## Cu2CdI4 [P-42m]
r2SCAN + SOC results
valence-band ΔSO: 0.38 eV
spin-orbit-induced spin splitting in the valence band: 0.00 meV
conduction-band spin splitting: 0.00 meV
spin-splitting coefficient αCB: 0.07 eV Å